Simulation summary

Compound & Space group & System & Method & Remark & Result \\
\hline
zinc-blende GeSi & F-43m, No. 216 & defect pair of H in an interstitial position and a vacant Si site, ordered alloy phase, net charge +1, trigonal (C3v) defect symmetry & HSE06 at r2SCAN's lattice & the cell may be too small & bond length r(H–Ge) at the defect centre (64-site cell, one-point Brillouin-zone sampling) 1.538 Å \\
alpha-Al2O3 & - & defect pair of H in an interstitial position and Ge on the Al site, charge state -1, C3 symmetry & r2SCAN & - & H–Ge bond length at the defect 1.479 Å; total spin moment m_spin 1 μ_B \\
diamond-cubic Ge & Fd-3m & In on Ge's site next to interstitial H, at the measured lattice, charge 0, Cs symmetry & PBEsol & the cell may be too small & bond length r(H–Ge) at the defect centre (64-site cell, one-point Brillouin-zone sampling) 1.601 Å \\